Computed values

Within PBEsol, La3CoGa3Sn2(10-10) (No. 189) (6.4 Å thick layer) is found to have a density of states within about 0.2 eV of the Fermi energy of 0.663 states/eV per atom.
A neutral Cu-on-Au antisite (next to 8 Au and 2 Cu) in SrAu11Cu (P-1) (26-atom cell) was studied in PBEsol (remark: doubtful), where its density of states within about 0.4 eV of the Fermi energy equals 0.268 states/eV per atom.
A neutral Ti-on-Be antisite in BeTi (Pm-3m) (64-atom cell) was studied in BEEF-vdW (remark: doubtful: the moment doesn't fit the electron count, so bands are partly filled on this k-mesh), where its total spin magnetic moment of the cell equals 1.617 Bohr magnetons and its largest on-site spin moment equals 0.752 Bohr magnetons.
Within PBEsol, Sc7InN8 (No. 123) is found to have an E_f of -1.77 eV atom⁻¹.
HfZrN2(100) (No. 59) (14.1 Å thick layer) was studied in r2SCAN, where its work function φ equals 3.91 eV.
Br substituting for Ru in Ba2LaRuO6 (P-1) (1 in 4) was studied in HSE06 (remark: not the ground state), where its computed largest gap near EF equals 1.444 eV, its computed electronic gap between occupied and empty levels equals 1.444 eV, its total spin magnetic moment of the cell equals 9 Bohr magnetons and its largest on-site spin moment equals 1.903 Bohr magnetons.
Within SG4, ScHf3N2 (No. 164) is found to have a density of states within about 0.4 eV of the Fermi energy of 0.716 states/eV per atom.
Within HSE06, orthorhombic LaYO3(100) (9.1 Å thick layer) is found to have a CBM depth below vacuum of 1.76 eV.
Pd_Ag (site 3 of 4) in Ba3Ag8 (No. 71) (12.5% Pd doping) was studied in PBEsol, where its density of states within about 0.4 eV of the Fermi energy equals 0.379 states/eV per atom.
Within r2SCAN, IrSbTe(001) (No. 198) (12.8 Å thick layer) is found to have an ionization potential (IP) of 4.97 eV.
Ag_Ti in δ′-Ti2N (1 out of 20) was studied in r2SCAN, where its density of states within about 0.4 eV of the Fermi energy equals 0.512 states/eV per atom.
Ir4SeO7 (No. 1) (well-separated dopants) was studied in PET-OMat-S (machine-learned potential), where its E_int of the pair (< 0 for attraction) equals -0.684 eV.
Within HISS+SOC, Sr2VN3 (No. 15) is found to have a computed bandgap energy of 3.02 eV.
Within HSE06+D3(BJ), a 2D form of Zr3S2Se4 (No. 12) (2 layers thick) is found to have an ionization potential (IP) of 6.31 eV.
Within HSEsol, HfTiCu (No. 129) is found to have a computed bandgap energy of 0.00 eV.
Within r2SCAN, P_Si (site 1 of 5) in Ti3Si5C8 (No. 156) (5% P doping) is found to have a unit-cell parameter a of 3.162 angstrom, a c of 20.95 angstrom, an average distance from the dopant site to its 4 nearest neighbors of 1.863 angstrom and a volumetric strain based on volume per atom of -0.217 %.
Within r2SCAN, Vac_Si⁰ in La2CuSi (No. 160) (32 atoms per supercell) is found to have a mean outward displacement of first-shell atoms from the defect site of 0.158 angstrom and a largest atomic shift in the host crystal of 0.287 angstrom.
Mo2GaB(11-20) (No. 194) (4.6 Å thick layer) was studied in r2SCAN, where its work function φ equals 4.00 eV.
Ni2AgIn2(10-10) (No. 164) (11.2 Å thick layer) was studied in r2SCAN+rVV10, where its work function φ equals 4.38 eV.
Within PBEsol+DMFT, SrPdSb(11-20) (No. 187) (6.8 Å thick layer) is found to have a largest persistent d-electron local moment in the paramagnet of 0.044 Bohr magnetons, an instantaneous d-shell moment (maximum over sites) of 0.607 Bohr magnetons and a quasiparticle mass enhancement 1/Z of 1.005.
Within PET-OMat-S (machine-learned potential), Vac_Pb⁰ (site 3 of 6) in Pb6SnSSe6 (No. 8) (42-atom host supercell, chemical potentials taken from the elemental phases) is found to have an energy of formation of 1.32 eV.
Within PET-OMat-S (machine-learned potential), Cu2CdSiS2Te2 (No. 42) is found to have a Voigt–Reuss–Hill shear modulus of 22.23 GPa, an isotropic Young's modulus in the Voigt–Reuss–Hill (VRH) scheme of 58.80 GPa, a Poisson's ratio (Hill) of 0.323, a longitudinal sound speed in the polycrystalline material of 4.077 km/s, an isotropic aggregate VS of 2.086 km/s and a Debye temperature derived from elastic moduli of 241.7 K.
Within PET-OMAD-S (machine-learned potential), Pb2AuI7 (No. 2) is found to have a Voigt–Reuss–Hill shear modulus of 6.84 GPa, an isotropic Young's modulus in the Voigt–Reuss–Hill (VRH) scheme of 17.29 GPa, a Poisson's ratio (Hill) of 0.264, a longitudinal sound speed in the polycrystalline material of 1.804 km/s, an isotropic aggregate VS of 1.022 km/s and a Debye temperature derived from elastic moduli of 100.6 K.
Within PBEsol, Nb5Fe (No. 123) is found to have an average volume per atom of 16.3 Å³/atom.
Sc3IrO(10-10) (No. 167) (3.5 Å thick layer) was studied in PBEsol, where its density of states within about 0.2 eV of the Fermi energy equals 0.796 states/eV per atom.
Within MACE-MPA-0 (machine-learned potential), In2GaPSb2 (No. 156) is found to have a bulk modulus B0 of 49 GPa.
Sc4Pt2Ag(0001) (No. 166) (22.2 Å thick layer) was studied in PBEsol, where its specific surface energy equals 1.10 J/m2.
Hf3Zr3GaSb2(10-10) (No. 189) (6.5 Å thick layer) was studied in HSE06, where its work function φ equals 3.82 eV.
V2SnPtS7Te (No. 8) was studied in r2SCAN, where its net magnetization equals 0.20 μB per atom.
Ge_P (next to 4 Al) in In3Al3N4P2 (No. 1) (1 out of 4) was studied in r2SCAN (remark: doubtful: the moment doesn't fit the electron count, so bands are partly filled on this k-mesh), where its total spin magnetic moment of the cell equals 0.562 Bohr magnetons and its largest on-site spin moment equals 0.093 Bohr magnetons.
Within HISS, a (101) film of RbIF (about 8 Å thick (on the ordered crystal's own axes)) is found to have a computed bandgap energy of 3.11 eV.
RbLiWO4 (No. 82) was studied in r2SCAN+D3(BJ), where its computed bandgap energy equals 5.64 eV.